Computed values

ytterbium-doped wurtzite GaN (16.7% of cation sites), zero pressure, one Ga$_{40}$Yb$_8$N$_{48}$ SQS | HSE06 (remark: the same calculation in r2SCAN+rVV10 missed its lab check) | ordinary component of the high-frequency dielectric tensor, E ⊥ c: 5.30 | ε$_{zz}$^∞ (z ∥ c): 5.43
wurtzite GaN with Li on 12.5% of the cation sites and Zr on 25% of the cation sites, stress-free, one quasi-random Ga30Zr12Li6N48 cell | LDA (remark: the same calculation in r2SCAN+rVV10 missed its lab check) | ordinary component of the high-frequency dielectric tensor, E ⊥ c: 6.53 | ε$_{zz}$^∞ (z ∥ c): 6.83
wurtzite AlN, (0001) film at -1% biaxial strain | r²SCAN+rVV10 (remark: this method missed its lab check) | ordinary component of the high-frequency dielectric tensor, E ⊥ c: 4.16 | ε$_{zz}$^∞ (z ∥ c): 4.38
GaN (wurtzite), Mg content 12.5% and Hf content 12.5% of cation sites, zero pressure, one Ga$_{36}$Mg$_6$Hf$_6$N$_{48}$ SQS | r2SCAN (remark: the same calculation in r2SCAN+rVV10 missed its lab check) | ordinary component of the high-frequency dielectric tensor, E ⊥ c: 5.51 | ε$_{zz}$^∞ (z ∥ c): 5.75
scandium-doped wurtzite AlN (25% of cation sites), zero pressure, one Al$_{36}$Sc$_{12}$N$_{48}$ SQS | LDA (remark: the same calculation in r2SCAN+rVV10 missed its lab check) | ordinary component of the high-frequency dielectric tensor, E ⊥ c: 5.14 | ε$_{zz}$^∞ (z ∥ c): 5.41
boron-doped wurtzite Al$_{0.67}$Sc$_{0.33}$N (8.33% of cation sites), (0001) growth plane, +2% biaxial strain, disorder represented by a single quasi-random Al$_{28}$Sc$_{16}$B$_4$N$_{48}$ supercell | LDA (remark: the same calculation in r2SCAN+rVV10 missed its lab check) | ordinary component of the high-frequency dielectric tensor, E ⊥ c: 5.60 | ε$_{zz}$^∞ (z ∥ c): 6.00
Al$_{0.75}$Sc$_{0.25}$N (wurtzite), Zr content 18.8% of cation sites, compensating cation vacancies 6.25% of cation sites, zero pressure, one Al$_{24}$Sc$_{12}$Zr$_9$N$_{48}$ SQS | r²SCAN+rVV10 (remark: this method missed its lab check) | ordinary component of the high-frequency dielectric tensor, E ⊥ c: 5.58 | ε$_{zz}$^∞ (z ∥ c): 5.95
wurtzite GaN with La on 16.7% of the cation sites, (0001) film at -1% biaxial strain, one quasi-random Ga40La8N48 cell | LDA (remark: the same calculation in r2SCAN+rVV10 missed its lab check) | ordinary component of the high-frequency dielectric tensor, E ⊥ c: 6.60 | ε$_{zz}$^∞ (z ∥ c): 6.76
boron-doped wurtzite AlN (25% of cation sites), zero pressure, one Al$_{36}$B$_{12}$N$_{48}$ SQS | HSE06 (remark: the same calculation in r2SCAN+rVV10 missed its lab check) | ordinary component of the high-frequency dielectric tensor, E ⊥ c: 4.31 | ε$_{zz}$^∞ (z ∥ c): 4.48
beryllium-doped wurtzite Zn$_{0.67}$Mg$_{0.33}$O (8.33% of cation sites), zero pressure, one Zn$_{28}$Mg$_{16}$Be$_4$O$_{48}$ SQS | r2SCAN (remark: the same calculation in r2SCAN+rVV10 missed its lab check) | ordinary component of the high-frequency dielectric tensor, E ⊥ c: 3.54 | ε$_{zz}$^∞ (z ∥ c): 3.60
wurtzite Ga0.75Sc0.25N with compensating vacancies on 4.17% of the cation sites and compensating vacancies on 4.17% of the N sites, stress-free, one quasi-random Ga34Sc12N46 cell | PBEsol (remark: the same calculation in r2SCAN+rVV10 missed its lab check) | ordinary component of the high-frequency dielectric tensor, E ⊥ c: 6.34 | ε$_{zz}$^∞ (z ∥ c): 6.41
wurtzite Al0.75Sc0.25N with Hf on 2.08% of the cation sites and C on 2.08% of the anion sites, stress-free, one quasi-random Al35Sc12HfCN47 cell | HSE06 (remark: the same calculation in r2SCAN+rVV10 missed its lab check) | ordinary component of the high-frequency dielectric tensor, E ⊥ c: 4.69 | ε$_{zz}$^∞ (z ∥ c): 4.96